When TaNbW₁₂ in Cmmm is calculated with LDA (VWN) (remark: doubtful: it includes the strain energy of another functional's geometry), the E_mix (ref. TaW₆ and NbW₆, both I4/mmm) is 0.187 meV atom⁻¹.